Simulation summary

Hf2MoRu in P4/mmm was studied in DFT-PBEsol, where its bulk modulus equals 194 GPa.
Within MEAM (force field), CrCo4 in I4/m is found to have a bulk modulus of 193 GPa.
Within DFT-PBEsol, Cs2TaCl4I2 in I4/mmm is found to have a bulk modulus of 11 GPa.
Within MACE-MPA-0+D3(BJ) (machine-learned potential), Ag3ScAl2O6 in C2/m is found to have a bulk modulus of 151 GPa.
Ca3Ni4Si4N3 in I4/mmm was studied in MACE-MPA-0 (machine-learned potential), where its bulk modulus equals 91 GPa.
ScMo2Al4 in I4/mmm was studied in hybrid DFT (HSE06), where its bulk modulus equals 148 GPa.
Within MACE-MPA-0 (machine-learned potential), Fe2Pt2Pd5 in C2/m is found to have a bulk modulus of 181 GPa.
beta-NaS in P63/mmc was studied in DFT (LDA), where its bulk modulus equals 32 GPa.
Within DFT-PBEsol, FePdSb4 in P21/c is found to have a bulk modulus of 104 GPa.
Within DFT (r2SCAN), BaSeP2O8 in C2/m is found to have a bulk modulus of 67 GPa.
W2B2C in Imm2 was studied in PET-MAD-S 1.6 (machine-learned potential), where its bulk modulus equals 311 GPa.
Within SevenNet-l3i5 (machine-learned potential), Ga2Al6P6BiSb in Cm is found to have a bulk modulus of 63 GPa.
Within DFT-PBEsol, HgMg3Te4 in Pmm2 is found to have a bulk modulus of 38 GPa.
Hf2TiRu4Al in Pmmm was studied in DFT (r2SCAN), where its bulk modulus equals 217 GPa.
Within EAM (force field), Fe3Ni3Pd2 in Cmmm is found to have a bulk modulus of 148 GPa.
Within DFT (r2SCAN), ZrTi2Pt4Si4 in Imm2 is found to have a bulk modulus of 197 GPa.